crystal	symmetry	system	theory	remark	result
amorphous InGaZnO$_4$ with a low mass density of 5.53 g cm⁻³	-	Zn atom (bonded to 4 O; 3.79 Å from the defect) at an O vacancy holding one H (charge -1; as H on metal; the missing O was bonded to 1 In, 1 Ga and 2 Zn; nearest metals Zn at 1.9 Å, Ga at 1.9 Å, In at 2.3 Å, Zn at 2.4 Å and Ga at 3.5 Å)	LAK on r2SCAN geometries	such values missed their lab check; a learned potential made the glass; it may ionize in a larger cell; metals trap two of the electrons, and in HSE06 such forms are almost never as stable as charge +1	C_Q (e²qQ/h) of ⁶⁷Zn 36.3 MHz
rhombohedral BTO	#160	boron substitutional on barium	HSE06	not converged with the cell's size; this method missed its lab check on levels	E$_{ZPL}$ (hole capture, initial charge 0) 3.46 eV; reorganisation energy λ for hole capture by a centre of charge 0 0.86 eV; ⟨ħω⟩ (h⁺ capture, initial q = 0) 84 meV; lower bound on the electron–phonon coupling strength (Huang–Rhys S) for hole capture at defect charge 0 10.2; classical hole capture barrier from the configuration coordinate diagram (initial charge 0) 1.98 eV; vertical emission energy for radiative hole capture by the 0 state 2.61 eV